First-principles data

With DFT-LDA, we obtain for substitutional magnesium on the titanium site (Mg_Ti) (site 2 of 2) in Ti4InC2P in #187 (1 in 16) (remark: doubtful: it includes the strain energy of another functional's geometry) a substitution energy E_sub of 2.37 eV. Calculations on substitutional palladium on the gold site (Pd_Au) (next to 7 Au and 3 In) in Au7In3 in #165 (1 in 42) with DFT-LDA (remark: doubtful: it includes the strain energy of another functional's geometry) yield a substitution energy E_sub of -0.44 eV. With HSE, we obtain for Fe substituting for Mn in Y2MnSe4 in I41/amd (1 in 4) (remark: doubtful: it includes the strain energy of another functional's geometry) a substitution energy E_sub of 0.92 eV. Calculations on Cd substituting for Bi in FeBi2 in I4/mcm (1 in 16) with r²SCAN (remark: doubtful: it includes the strain energy of another functional's geometry) yield a substitution energy E_sub of -0.42 eV. Calculations on substitutional calcium on the strontium site (Ca_Sr) in cubic antiperovskite Sr3SnO (1 in 24) with r2SCAN+SOC (remark: doubtful: it includes the strain energy of another functional's geometry) yield a substitution energy E_sub of -0.04 eV. Calculations on substitutional indium on the zinc site (In_Zn) in LaHg2Zn in #225 (1 in 8) with PET-OMat-S (machine-learned potential) yield a substitution energy E_sub of -0.61 eV. Calculations on substitutional lithium on the mercury site (Li_Hg) in Ag2HgSnTe4 in #121 (1 in 4) with GGA-PBEsol (remark: doubtful) yield a substitution energy E_sub of -0.89 eV. Calculations on substitutional germanium on the boron site (Ge_B) in InAl2BP4 in #38 (1 in 4) with PET-MAD-S 1.6 (machine-learned potential) yield a substitution energy E_sub of -1.05 eV. Calculations on substitutional tantalum on the zinc site (Ta_Zn) in wurtzite-derived zinc silicon nitride (1 in 8) with SevenNet-0 (machine-learned potential) yield a substitution energy E_sub of 2.75 eV. Calculations on Bi substituting for Sn in LaPt3Sn in P2 (1 in 6) with GGA-PBEsol (remark: doubtful: it relaxed to a cell whose proportions differ from the given one's by over 8%) yield a substitution energy E_sub of 0.92 eV. Calculations on substitutional tantalum on the yttrium site (Ta_Y) in B2 YIn in #221 (1 in 16) with r²SCAN yield a substitution energy E_sub of 3.06 eV. Calculations on substitutional rhodium on the iridium site (Rh_Ir) in CrIr in #187 (1 in 18) with r²SCAN yield a substitution energy E_sub of 0.26 eV. Calculations on substitutional lithium on the copper site (Li_Cu) (4-fold site) in La2PdCu3As4 in #21 (1 in 9) with PET-OMAD-S (machine-learned potential) yield a substitution energy E_sub of -1.15 eV. With DFT-LDA, we obtain for substitutional bismuth on the sulfur site (Bi_S) in CuCNS in #186 (1 in 8) (remark: doubtful: it includes the strain energy of another functional's geometry) a substitution energy E_sub of 2.66 eV. Calculations on substitutional lithium on the silver site (Li_Ag) in Ag2CdSnS4 in #31 (1 in 8) with HSE yield a substitution energy E_sub of -2.05 eV. Calculations on substitutional cadmium on the zinc site (Cd_Zn) in Mg2ZnSb2 in #156 (1 in 9) with HSE yield a substitution energy E_sub of -0.03 eV. Calculations on substitutional iridium on the tungsten site (Ir_W) in triclinic copper tungstate (1 in 4) with r²SCAN (remark: not the ground state) yield a substitution energy E_sub of 7.12 eV. Calculations on substitutional palladium on the cobalt site (Pd_Co) (site 1 of 2) in Fe13Co2Ni in #123 (1 in 4) with MS-PBEl (remark: doubtful: it includes the strain energy of another functional's geometry) yield a substitution energy E_sub of 0.40 eV. Calculations on substitutional iodine on the tellurium site (I_Te) (next to 2 Mo and 1 W) in WMo3Se5Te3 in #1 (1 in 6) with PET-OMAD-S (machine-learned potential) (remark: doubtful: it includes the strain energy of another functional's geometry) yield a substitution energy E_sub of 0.88 eV. With HSE, we obtain for substitutional vanadium on the platinum site (next to 3 Pt and 3 Te) in mitrofanovite Pt3Te4 (1 in 12) a substitution energy E_sub of 0.64 eV. Calculations on substitutional tantalum on the molybdenum site (Ta_Mo) in W3MoSe4Te4 in #187 (1 in 4) with r2SCAN+rVV10 yield a substitution energy E_sub of -0.79 eV. Calculations on substitutional gold on the magnesium site (Au_Mg) in rocksaline MgMoN2 (1 in 8) with GGA-PBEsol yield a substitution energy E_sub of 6.71 eV. With MACE-MPA-0 (machine-learned potential), we obtain for Zr substituting for Hf in Be17Hf2 in R-3m (1 in 4) a substitution energy E_sub of -0.11 eV. With PET-OMat-S (machine-learned potential), we obtain for substitutional copper on the magnesium site (Cu_Mg) in Mg2AuAg in #123 (1 in 16) a substitution energy E_sub of 0.91 eV. Calculations on Li substituting for Ni in RuRh2NiAl4 in Amm2 (1 in 4) with GGA-PBEsol yield a substitution energy E_sub of 0.92 eV. With r²SCAN, we obtain for Ni substituting for Pt in Pt2Si3 in P63/mmc (1 in 16) a substitution energy E_sub of 0.46 eV. With TM, we obtain for substitutional magnesium on the silver site (Mg_Ag) in TiMo5IrAg in #25 (1 in 4) (remark: doubtful: it includes the strain energy of another functional's geometry) a substitution energy E_sub of -0.36 eV. Calculations on Pt substituting for Rh in ScRhTe in F-43m (1 in 8) with r2SCAN+rVV10 yield a substitution energy E_sub of 0.89 eV. With PET-OMat-S (machine-learned potential), we obtain for substitutional chlorine on the selenium site (Cl_Se) (site 3 of 3) in Sc5TeSe5 in #2 (1 in 15) a substitution energy E_sub of 0.15 eV. With GGA-PBEsol, we obtain for Ga substituting for Si in Cu2MnSiSe4 in Pmn21 (1 in 4) a substitution energy E_sub of -0.39 eV. With r2SCAN+SOC, we obtain for substitutional hafnium on the zirconium site (Hf_Zr) in Zr2ZnGa3 in #166 (1 in 8) a substitution energy E_sub of 0.38 eV. With MACE-MPA-0 (machine-learned potential), we obtain for substitutional indium on the magnesium site (In_Mg) in MgLaY in #107 (1 in 9) a substitution energy E_sub of -0.83 eV.